Calculated properties

EtCOOH adsorbed on α-cristobalite SiO2(101) with 4.9 single silanols per nm², 0.61 intact molecules per nm² by r2SCAN+rVV10 (remark: this method missed its lab check) → adsorption energy (negative if bound) -0.99 eV